First-principles data

Formula, Symmetry, Method, La quadrupolar coupling constant CQ (absolute value) [MHz], max. NQR freq. (La) [MHz], Tantalum electric field gradient (Vzz) [×10²¹ V/m²], η of the EFG at Ta, Ta quadrupolar coupling constant CQ (absolute value) [MHz], max. NQR freq. (Ta) [MHz]
CaLa2Ta2N6, I4/mmm, r²SCAN, 70.8, 15.2, 55.6, 0.00, 4262, 913